a free-standing (210) film of 11 cation layers cut from rock salt (Fm-3m) MgO, bare; r2SCAN+rVV10 (remark: not checked against measurements); mean cation Bader charge in cation layer 1 (counted from the surface, mean of both faces) 1.67 e; mean cation Bader charge in cation layer 2 (counted from the surface, mean of both faces) 1.66 e; mean cation Bader charge in cation layer 3 (counted from the surface, mean of both faces) 1.67 e; mean cation Bader charge in cation layer 4 (counted from the surface, mean of both faces) 1.67 e; mean cation Bader charge in cation layer 5 (counted from the surface, mean of both faces) 1.67 e; mean cation Bader charge in cation layer 6 (counted from the surface, mean of both faces) 1.67 e
gas-phase dissociative ionization e⁻ + Rh(EtCp)(C2H4)2 → Rh(EtCp)(C2H4) + C2H4⁺ + 2 e⁻; PBE0-D3(BJ)//ωB97X-D3(BJ) (remark: not checked against measurements); thermochemical threshold energy at 0 K 11.92 eV
InGaZnO₄ (P2/m, No. 10), complex formed by a Ga antisite on the Zn site and a Zn vacancy, Ga/Zn row ordering, q = -1; r²SCAN (remark: such values missed their lab check); initial-state O 1s binding-energy shift from the perfect crystal (one atom 1.4 Å from the defect's centre) -0.52 eV; initial-state O 1s binding-energy shift from the perfect crystal (one atom 1.6 Å from the defect's centre) -0.40 eV; initial-state O 1s binding-energy shift from the perfect crystal (mean over 2 atoms 2.8 Å from the defect's centre, the lower in value of 2 sorts there) -1.12 eV; initial-state O 1s binding-energy shift from the perfect crystal (mean over 2 atoms 2.8 Å from the defect's centre, the higher in value of 2 sorts there) -0.17 eV; initial-state O 1s binding-energy shift from the perfect crystal (one atom 3.4 Å from the defect's centre, the lower in value of 2 sorts there) -1.12 eV; initial-state O 1s binding-energy shift from the perfect crystal (one atom 3.4 Å from the defect's centre, the higher in value of 2 sorts there) -0.14 eV
Al–O bond scission in Al(OH)F(H₂O)-OAl(OH)₂(H₂O), a molecular model of Al₂O₃, via acidic hydrolysis with H₃O⁺ in water, extra explicit H2O: 3, etchant: 1 mol/L, reaction type: hydrolysis; ωB97M-V/C-PCM//B3LYP-D4 (remark: this method missed its lab check; includes the metal's uptake of water; the metal may hold too few waters; forms with a further bridge, which can be much lower, were left out); Gibbs energy of the reactant complex relative to the separated reactants (25 °C) -78.6 kJ/mol; Gibbs energy of the transition state relative to the separated reactants (Al-O breaks, 25 °C) 1.2 kJ/mol; Gibbs energy of the product complex relative to the separated reactants (25 °C) -16.2 kJ/mol
Cr diffusion along the Σ5 (310)[001] symmetric tilt grain boundary in fcc Au; GGA-PBEsol (remark: the same calculation in r2SCAN missed its lab check); energy of the substitutional Cr above the most stable state of Cr there 0.00 eV; energy of the pair of substitutional Cr and a vacancy on Au sites above the most stable state of Cr there 0.19 eV
the reaction CN* → C* + N* on Si-terminated CoSi2(111); harmonic transition-state theory on r2SCAN+rVV10//rev-vdW-DF2 (remark: the same calculation in rev-vdW-DF2 missed its lab check on barriers; the surface itself rearranges; a much lower path may exist); log10 of the backward rate constant in s⁻¹ (300 °C, per site at unit coverages) 5.0
amorphous Ga-Zn oxide (Ga:Zn = 2:1), Ga atom (neighbours O at 1.83, 1.84 and 1.97 Å; nearest metal Zn at 2.70 Å; 1.96 Å from the defect) with the most spin in its sphere at an O vacancy (charge +1; the missing O was bonded to 3 Ga; nearest metals Ga at 1.5 Å, Ga at 2.0 Å, Ga at 2.9 Å, Zn at 3.4 Å and Ga at 3.5 Å); r²SCAN (remark: not checked against measurements; a learned potential made the glass; this method's Ga and In couplings were 30 to 70% too small in two measured radicals; the isotropic part lacks core polarization; this form is never the stable one in HSE06); isotropic ⁶⁹Ga hyperfine coupling 1066 MHz; principal ⁶⁹Ga hyperfine value (smallest in size) 1003 MHz; principal ⁶⁹Ga hyperfine value (middle in size) 1007 MHz; principal ⁶⁹Ga hyperfine value (largest in size) 1187 MHz
cluster of 4 Mo atoms on the bare RuO₂(110) surface, adsorption only, no surface reaction; GGA-PBEsol (remark: the same calculation in r2SCAN+rVV10 missed its lab check; rests on an intact structure that is metastable against reacting with the surface; the slab's magnetism may be an artefact; the flat form isn't level); energy of the heaped or upright form less the flat-lying form 0.49 eV
gas-phase dissociative electron attachment e⁻ + MoCp(allyl)(CO)2 → MoCp(CO)2⁻ + allyl; ωB97M-V//ωB97X-D3(BJ) (remark: not checked against measurements); thermochemical threshold energy at 0 K 1.91 eV
the reaction acac* → CH3C(O)CHC(CH2)O* + H* on Ni/Si-terminated NiSi(010) (axes b < a < c), acac: acetylacetonate; harmonic transition-state theory on rev-vdW-DF2 (remark: this method missed its lab check on barriers); log10 of the forward rate constant in s⁻¹ (200 °C) 2.6; log10 of the forward rate constant in s⁻¹ (300 °C) 4.3; log10 of the forward rate constant in s⁻¹ (400 °C) 5.6; log10 of the backward rate constant in s⁻¹ (300 °C, per site at unit coverages) 3.8
gaseous CH2NHMe, name: methylaminomethyl radical; ωB97X-D3(BJ); shortest C-H bond length 1.083 Å; longest C-H bond length 1.098 Å; shortest C-N bond length 1.383 Å; longest C-N bond length 1.450 Å; N-H bond length 1.008 Å
gaseous TiF2(NMe2)2, name: bis(dimethylamido)difluorotitanium; ωB97M-V//ωB97X-D3(BJ) (remark: not checked against measurements); vertical ionization energy 8.46 eV; adiabatic ionization energy 7.70 eV; adiabatic electron affinity 0.92 eV; anion vertical detachment energy 1.54 eV
CF2 adsorbed on amorphous HfO2 with 6.7 OH per nm², coverage 0.84 per nm², reacted: CHF2 (with H from the surface, on Hf and O); HSE06-D3//r2SCAN+rVV10 (remark: not checked against measurements; one small patch, and a learned potential made the glass; other products may be lower); reactive adsorption energy from the gas (negative if exothermic) -3.02 eV
coherent epitaxial Re film on Pt(100), 3 atomic layers; r2SCAN+rVV10; work function 4.77 eV; shortest distance from the first layer to substrate Pt 2.72 Å; Bader charge per atom of the first layer 0.35 e; magnitude of the top layer's Hirshfeld spin moment per atom 0.00 μB; top layer's d-band centre relative to the Fermi level -0.72 eV
indium gallium oxide (amorphous, 3 In per 1 Ga), In atom (bonded to 6 O at 2.13 to 2.38 Å), no defects, quench #1; HSE06 on r2SCAN geometries (remark: such values missed their lab check, which had only other elements; a learned potential made the glass); quadrupole coupling C_Q of ¹¹⁵In -240 MHz
dissociative electron attachment to gas-phase SeOCl₂ yielding Cl⁻ and SeOCl; B2GP-PLYP-D3(BJ)//ωB97X-D3(BJ) (remark: not checked against measurements); thermochemical threshold energy at 0 K -1.33 eV
α-PbO₂-type TiO₂ supercell (16 formula units) containing 2 Sc on the Ti sublattice and 1 oxygen vacancy, most stable configuration found, fully relaxed cell; LDA (remark: the same calculation in r2SCAN+rVV10 missed its lab check; the rutile cell can't hold a distortion that may lower it; these methods wrongly put other TiO2 phases below rutile; the α-PbO2-type cell's phonons weren't tested); energy relative to the rutile phase 0.7 meV per formula unit
amorphous mixed oxide of indium, gallium and zinc in the atomic proportions 2:1:3, O vacancy (charge +2); r²SCAN (remark: not checked against measurements; a learned potential made the glass; without the cell's charged background, about 0.2 eV higher per unit of positive charge; with the core hole its sign may differ; some sites include a lasting rearrangement of the glass); initial-state O 1s binding-energy shift (averaged over the O within 4 Å of the defect, relative to the same atoms without it, mean over 8 sites) 0.21 eV; initial-state O 1s binding-energy shift (averaged over the O within 4 Å of the defect, relative to the same atoms without it, lowest of 8 sites) 0.11 eV; initial-state O 1s binding-energy shift (averaged over the O within 4 Å of the defect, relative to the same atoms without it, highest of 8 sites) 0.29 eV
clean (110) surface of molybdenum, MoCl5 adsorbed on a full inhibitor layer of imidazole (bound by imidazole → C3H3N2* + ½ H2; 5.9 per nm²), in-plane cell area 1.54 nm², pressure of the gas 10 Pa; transition-state theory on optB88-vdW//r2SCAN+rVV10 (remark: not checked against measurements; each molecule is taken to wait as the bound ion; the adsorbed precursor is ionized, so this holds only at about one per cell; with estimated vibrations); log10 of the equilibrium fractional coverage by the intact molecule, ignoring reactions (400 °C) 0.0
β-Si₃N₄(0001) surface terminated with 6.0 NH₂ and 6.0 NH per nm², band of the bend of NH bonded to two Si (one mode per cell) at the reacting site after the step N-H* + SiMe3Cl → N-SiMe3* + HCl, 1.5 nm² supercell; rev-vdW-DF2 (remark: such values missed their lab check in r2SCAN+rVV10; the product may have lower forms); harmonic wavenumber 1245 cm-1
anatase (TiO₂)_8 containing 1 substitutional Sn at Ti positions, (001) epilayer with 0% biaxial strain, sp. gr. P4̄2m; DD-PBE0 on r2SCAN+rVV10 geometries (remark: not checked against measurements); calculated band gap 3.6 eV
ZnSe (F-43m), perfect screw dislocation, Burgers vector 1/2⟨110⟩, line along ⟨110⟩, core structure: shuffle set, in the middle of a six-membered ring, dipole array with cores 20 Å apart; r²SCAN (remark: this method missed its lab check); core energy above that of the lowest structure in r2SCAN 0.001 eV/Å
monoclinic (P21/c) HfO2 with Al on 12.5% of the cation sites and compensating vacancies on 3.12% of the O sites, stress-free, one quasi-random Hf28Al4O62 cell; GGA-PBEsol (remark: not checked against measurements); shortest edge of the pseudocubic cell 5.029 Å; middle edge of the pseudocubic cell 5.142 Å; longest edge of the pseudocubic cell 5.214 Å
gaseous InH(OEt), name: ethoxohydridoindium; ωB97M-V without VV10//ωB97X-D3(BJ) (remark: not checked against measurements); mean static electronic polarizability 11.3 Å³
crystalline germanium (Fd-3m) with 6.8×10²⁰ cm⁻³ of arsenic impurities occupying 1.56% of the lattice sites, periodic dopants in charge state q = 0, undoped lattice parameters from r2SCAN, w/o SOC, CB edge taken as E_c(L); LAK on r2SCAN geometries (remark: not checked against measurements); band velocity relative to the undoped band's (corrected for the array's band folding, at the Fermi surface) 0.95; spectral weight kept by the unfolded band (at the Fermi surface) 84 %; share of the band on As (at the Fermi surface) 6.9 %; share of the band on the replaced atom before doping (at the Fermi surface) 1.6 %
HfO₂ with the monoclinic P21/c structure, N incorporated on 3.12% of anion sites, O-site vacancies (1.56%) providing charge compensation, clamping: polar-phase (111) plane at -2% biaxial strain, orientation: lowest in energy for this phase, cell: Hf₃₂O₆₁N₂; GGA-PBEsol (remark: not checked against measurements; the monoclinic phase is strongly distorted); shortest edge of the pseudocubic cell 5.029 Å; middle edge of the pseudocubic cell 5.136 Å; longest edge of the pseudocubic cell 5.328 Å
H-precovered AlN(0001̄), reaction SiH4(g) + H* → SiH3* + H2(g) (exchange with a surface group; the molecule's H atom bonds to the surface group's H atom, and the rest of the molecule stays on the surface) at a surface N atom, H adatoms at 0.75 per surface atom, 1.00 nm² cell; ωB97M-V//r2SCAN+rVV10 (remark: not checked against measurements); activation barrier (from the adsorbed state) 0.96 eV; transition-state energy (relative to the separated reactants) 0.53 eV; reverse barrier (from the adsorbed products) 0.98 eV; overall barrier (largest rise from any state to a later one, desorption included) 0.96 eV
amorphous mixed oxide of indium, gallium and zinc in the atomic proportions 4:2:3, In atom (neighbours O at 2.11, 2.17, 2.19, 2.26 and 2.35 Å; H at 1.83 Å; nearest metal In at 3.03 Å; 1.83 Å from the defect) at an O vacancy holding one H (charge +1; as H on metal; the missing O was bonded to 3 In; nearest metals In at 2.0 Å, In at 2.5 Å, Zn at 2.8 Å, In at 2.9 Å and In at 3.3 Å); r²SCAN (remark: such values missed their lab check, which had only other elements; a learned potential made the glass); quadrupole coupling C_Q of ¹¹⁵In 169 MHz; field-gradient asymmetry η 0.21
c-[C(CH₂CH₃)CH(O)CHCHCHCH]* + O* → c-[C(CH₂CH₂)CH(O)CHCHCHCH]* + OH* on Ru(101̄1); optB88-vdW//rev-vdW-DF2 (remark: not checked against measurements); reaction energy (each species adsorbed separately) 0.33 eV
amorphous In-Ga-Zn oxide (In:Ga:Zn = 2:2:1), Zn atom (bonded to 4 O at 1.92 to 1.99 Å), defect-free, quenched sample 4; HSE06 on r2SCAN geometries (remark: such values missed their lab check; a learned potential made the glass); quadrupole coupling C_Q of ⁶⁷Zn 18.5 MHz
amorphous In-Ga oxide (In:Ga = 1:5), O atom (bonded to 3 Ga at 1.80 to 1.98 Å), defect-free, quenched sample 2; r2SCAN with semicore states (remark: such values missed their lab check; a learned potential made the glass); quadrupole coupling C_Q of ¹⁷O 4.68 MHz
reaction of MoO₂I₂ with HCOOH to form MoO₂(HCOO)I and HI in the gas phase; r2SCAN-D4//ωB97X-D3(BJ) (remark: the same calculation in ωB97M-V missed its lab check on activation energies); activation enthalpy at 298 K (from separated reactants, singlet path) 41.3 kJ/mol